First-principles data

compound, symmetry, case, functional, remark, result
LiTlO, R-3m, -, LDA, without LO-TO splitting, highest Γ-point phonon frequency 536 1/cm
Ca2Pt2Cd, C2/m, -, r²SCAN, -, lattice constant a 7.368 Å; cell length b 8.520 Å; lattice parameter c 4.444 Å; theoretical density 8.691 g/cc; average nearest-neighbor distance 2.815 Å; Ca–neighbour distance averaged over the 15 closest atoms 3.370 Å
YSbO2S, P3m1, -, PBEsol, -, lowest optical-branch frequency at the BZ center (negative for an imaginary mode) 92.45 1/cm; mean clamped-ion dielectric constant 8.107; polarization-averaged long-wavelength refractive index 2.847; birefringence (n_e − n_o) -0.023
AgY2AsTe2, I-4m2, -, r2SCAN+SOC, -, atomic volume 36 Å^3/atom
AgCuCdSnSeS3, P1, -, HSE06, -, hole effective mass m_h* harmonically averaged over directions 0.345 m_e; enthalpy of mixing ΔH_mix from the I-4 end members AgCuCdSnSe4 and AgCuCdSnS4 2.598 meV atom⁻¹
Rh2PtCu2Al3, Cmm2, -, PBEsol, without LO-TO splitting, highest Γ-point phonon frequency 396 1/cm
SnPtGe, F-43m, -, MS0, -, average DOS within approximately ±0.2 eV of the Fermi level 0.352 states/eV per atom; ⟨v_F⟩ 8.475 10⁵ m/s
CaMg2Pd2, I4/mmm, -, LDA, -, average DOS within approximately ±0.4 eV of the Fermi level 0.375 states/eV per atom
ScTiFeRe3, R3m, -, MACE-MPA-0 (machine-learned potential), -, atomic volume 16 Å^3/atom
SrGa2Bi, P4/mmm, lattice fixed to that of SrSn2Bi, r²SCAN, -, average DOS within approximately ±0.2 eV of the Fermi level 0.391 states/eV per atom
Pt2Zn2Si, P-3m1, on the lattice of Pt2Zn2Ge, r²SCAN, -, ρ_0 × λ (∥ c) 15.46 10⁻¹⁶ Ω m²
TiAuIn, P63/mmc, -, PBEsol, -, in-plane ρ_0 × λ (⊥ c) 25.34 10⁻¹⁶ Ω m²; ρ_0 × λ (∥ c) 4.722 10⁻¹⁶ Ω m²; Poisson's ratio (Hill) 0.342; longitudinal wave speed c_L in a polycrystal 4.171 km/s; S-wave velocity of the polycrystalline material 2.045 km/s; Debye temperature from elastic wave velocities 260.7 K